PBE0 gives Li5AlH2F6 (P4332) a net magnetic moment μ of 0.00 μB per atom. r²SCAN+rVV10 predicts that Ca3HgTe3Se (Pm-3m, cubic) has a ΔHf of -1.49 eV/atom. DFT-r2SCAN predicts that CaAl2O4(1 2 -2) surface (P21/m, monoclinic) has a surface energy of 1.16 J/m2. r²SCAN+U gives a neutral O monovacancy in LiCaMg4Cr4Si5O20(AsO4) (C2, monoclinic) a change in total cell magnetization due to one vacancy of 0.00 μB. r²SCAN+rVV10 gives CuAlBr4 (Pna21) a ΔHf of -0.96 eV/atom. DFT-r2SCAN gives Zr3Al2Si (Cmcm) a mean energy for a set of vacant lattice sites of 2.70 eV. DFT-HSE06 predicts that CdIn4P4S (R3m, rhombohedral) has a calculated smallest valence-to-conduction band separation at the same k-point of 1.30 eV and a calculated electronic band gap Eg with SOC included of 1.26 eV. DFT-r2SCAN predicts that LuCoC2(1 0 0) surface (Amm2, orthorhombic) (no spin) has a surface energy of 2.10 J/m2. DFT-PBEsol gives Au2HfAl(2 1 1) surface (Fm-3m, cubic) a surface energy of 1.47 J/m2. r²SCAN+rVV10, without spin-orbit coupling, over all directions gives AsS3 (I213, cubic) an effective mass of electrons of 2.06 m0. DFT-HSE06 predicts that LiCl·H2O (Cmcm, orthorhombic) has a calculated smallest valence-to-conduction band separation at the same k-point of 5.62 eV. the study of doping limits (r²SCAN+rVV10, against HSE06's band edges) predicts that ordered GaSe0.25S0.75 (P63/mmc, hexagonal) has a p-type pinning energy relative to the VBM of -0.30 eV, an n-type doping limit below the CBM of -0.23 eV and a larger of the doping-limit offsets EC − E_lim(n) and E_lim(p) − EV of -0.23 eV. r²SCAN+rVV10 predicts that RbLiZnS2 (I-4m2, tetragonal) has a bulk modulus B0 of 36 GPa. DFT-HSE06 gives LuYAl2O6 (Pmn21) a ΔHf of -3.45 eV/atom. DFT-r2SCAN predicts that MgS2O7 (P1, triclinic) has an elastic shear modulus of 33 GPa and a Young's modulus of 77 GPa. DFT-r2SCAN predicts that delafossite CuGaO2 (R-3m, rhombohedral) has an electronic dielectric permittivity εel (r2SCAN meta-GGA) of 5.49. r²SCAN with independent particles and HSE06's gap gives Li5Zn2N3 (R-3m) (gap: HSE06, wavelength: 589, thickness: 500) a polarization anisotropy of the absorption onset of 0.66 eV, an abs. coeff. (589 nm) of 3.92 per μm, a theoretical maximum solar cell efficiency for a film 500 nm thick of 18.3 % and a high-frequency dielectric constant ε∞ in the independent-particle approximation of 5.61. DFT-r2SCAN predicts that Sr12GdBi11Cu12S36 (Pm, monoclinic) has an elastic shear modulus of 28 GPa and a Young's modulus of 72 GPa. r²SCAN+rVV10 gives In4Sb2Te3 (Imm2, orthorhombic) a density of 5.59 g/cm3, a ΔE vs. competing phases of 26 meV per atom and a cohesive energy of the solid of 2.94 eV/atom. r²SCAN+rVV10 predicts that (As4SeS2)(As4S3) (P1) has an average volume per atom of 27.0 Å^3/atom. DFT-r2SCAN gives TaNi2Ru(1 1 1) surface (P4/mmm, tetragonal) a surface energy of 2.62 J/m2. DFT-PBEsol predicts that CsBa2Ir2Si7 (Cmcm) has a net magnetic moment μ of 0.00 μB per atom. r²SCAN+rVV10 predicts that PtP4F12(1 0 0) surface (I-43m, cubic) has a surface energy of 0.12 J/m2. DFT-r2SCAN gives NaBaAgSiO4 (P212121, orthorhombic) an average volume per atom of 15.8 Å^3/atom.